{"formula": "amorphous InGaZnO4 (cooled at 270 K/ps)", "case": "metal atom (of those within 4 Å) whose 1s level changes most at interstitial H (charge +1)", "xc": "r2SCAN ΔSCF", "remark": "not checked against measurements; a learned potential made the glass; without the cell's charged background, about 0.2 eV higher per unit of positive charge; some sites include a lasting rearrangement of the glass", "shift in Zn 2p core-electron binding energy (ΔCEBE) from the Zn average of the film without defects, maximum of 12 zinc sites [eV]": 1.13, "Zn 2p BE shift vs. the defect-free film's Zn mean (average of the 4 sites with 3 O as bonded neighbors) [eV]": 0.63, "Zn 2p BE shift vs. the defect-free film's Zn mean (average of the 7 sites with 4 O as bonded neighbors) [eV]": 0.27}